Simulation summary

Q: What does TASK on r2SCAN geometries give for GaAlAs2 (P-4m2) doped with magnesium to 6.8×10²⁰ cm⁻³ (6.25% of the aluminum sites) (chemically ordered alloy, periodic neutral impurities, r2SCAN lattice of the undoped host, spin-orbit coupling neglected) (remark: not checked against measurements)?
A: The number of mobile holes per impurity atom is 1.

Task: estimate the HSE06 on r2SCAN geometries result for Mg-doped BAs (F-43m, 6.25% of B sites substituted, 2.3×10²¹ cm⁻³) (neutral dopants in a periodic supercell, undoped r2SCAN lattice parameters, without SOC) (remark: not checked against measurements).
Answer: number of mobile holes per impurity atom 1 and theoretical intrinsic band gap of the host material 1.820 eV